We ran r2SCAN with semicore states on a Ga atom (bonded to 4 O at 1.82 to 1.88 Å) in amorphous InGaZnO4 of low density (5.24 g/cm³) (defect-free, quenched sample 8) (remark: such values missed their lab check; a learned potential made the glass; the sign means little, as η is near 1) and found that its nuclear quadrupole coupling constant C_Q of ⁷¹Ga is -8.9 MHz.